Computed values

Formula & Symmetry & System & Method & Remark & Result & experimental value \\
\hline
orthorhombic Fe$_2$AlO$_4$ & Imma & - & r2SCAN+U & - & magnetic moment 0.0 Bohr magnetons per atom & - \\
YFeCoB2 & I-4m2 & - & r2SCAN meta-GGA & - & rigidity modulus 102 GPa; Young's modulus E 249 GPa & - \\
CsRb2AuPb3Sn & Pmn21 & - & r2SCAN+rVV10 & - & formation enthalpy -0.4 eV atom⁻¹ & - \\
monoclinic Co$_4$Sn$_5$ & C2/m & - & r2SCAN meta-GGA & - & site magnetic moment (max.) 1.57 μB; saturation magnetization 0.00 T; abs(P(E$_F$)) 0.00 %; magnetic energy difference ΔE = E$_{other}$ − E$_{FM}$ (lowest-energy other order) -5 meV per magnetic atom & - \\
triclinic Al$_2$ZrO$_5$ & P$\bar{1}$ & - & r2SCAN meta-GGA & - & atomic volume 11 Å3/atom & - \\
Fe3Mo2F15 & C2/m & - & r2SCAN+U & the magnetic order is undecided & site magnetic moment (max.) 4.09 μB; saturation magnetization 0.00 T; magnetic energy difference ΔE = E$_{other}$ − E$_{FM}$ (lowest-energy other order) -72 meV per magnetic atom & - \\
tetragonal MnPd$_2$Al$_6$ & I4/mmm & - & r2SCAN meta-GGA & - & atomic volume 17 Å3/atom & - \\
hexagonal TmCrGe & P$\bar{6}$ & - & r2SCAN meta-GGA & - & atomic volume 19 Å3/atom & - \\
orthorhombic ScNi$_2$Pd$_4$ & Cmmm & (171)-oriented surface & r2SCAN meta-GGA & - & E$_{surf}$ 1.7 J m⁻² & - \\
hexagonal boron monophosphide & P6$_3$mc & - & HSE06 hybrid DFT & - & calculated band gap E$_g$ 2.1 eV & BP (phase not stated): band gap 2.1 eV (indirect, approximate) \\
Sr2SnWO6 & P-1 & - & r2SCAN meta-GGA & - & calculated band gap E$_g$ 2.7 eV & - \\
antiperovskite Mg$_3$AsN & Pm$\bar{3}$m & - & HSE06 hybrid DFT & - & calculated band gap E$_g$ 2.3 eV & - \\
tetragonal MnAlOsO$_6$ & P$\bar{4}$2$_1$m & - & r2SCAN meta-GGA & - & rigidity modulus 121 GPa; Young's modulus E 311 GPa & - \\
tetragonal Cr$_2$VO$_6$ & P4$_2$/mnm & - & r2SCAN+U & - & compression modulus 236 GPa & - \\
tetragonal V$_3$Mn$_{20}$C$_6$ & I4/mmm & - & r2SCAN meta-GGA & - & atomic volume 11 Å3/atom & - \\
Ti2Co3RhIn2 & P-4m2 & - & r2SCAN meta-GGA & - & theoretical density 8.66 g/cc; decomposition energy (negative if stable) 4 meV per atom; atomization energy per atom 4.62 eV atom⁻¹; D(E$_F$) 0.31 per eV per atom & - \\
monoclinic BaAu$_2$NbS$_4$ & P2$_1$ & - & r2SCAN meta-GGA & - & atomic volume 25 Å3/atom & - \\
monoclinic Ni$_3$Cr$_2$O$_6$ & C2/m & - & r2SCAN+U & - & theoretical density 5.84 g/cc; decomposition energy (negative if stable) 64 meV per atom & - \\
BaFeTe3 & Amm2 & - & r2SCAN meta-GGA & the magnetic order is undecided & site magnetic moment (max.) 2.92 μB; saturation magnetization 0.00 T; abs(P(E$_F$)) 0.00 % & - \\
orthorhombic Mg$_3$ZrO$_5$ & Pmma & - & r2SCAN meta-GGA & - & atomic volume 11 Å3/atom & - \\
tetragonal CuZnMnGaO$_4$ & I$\bar{4}$ & - & r2SCAN+U & the magnetic order is undecided & magnetic moment 0.6 Bohr magnetons per atom & - \\
orthorhombic Cu$_2$OF$_2$ & Fddd & - & r2SCAN+rVV10 & - & formation enthalpy -1.3 eV atom⁻¹ & - \\
Mn2GeWO6 & P-1 & - & r2SCAN+U & - & magnetic moment 0.0 Bohr magnetons per atom & - \\
rhombohedral Ba$_7$Ti$_6$Si(BO$_3$)$_{14}$ & R$\bar{3}$c & - & r2SCAN+rVV10 & - & formation enthalpy -3.1 eV atom⁻¹ & - \\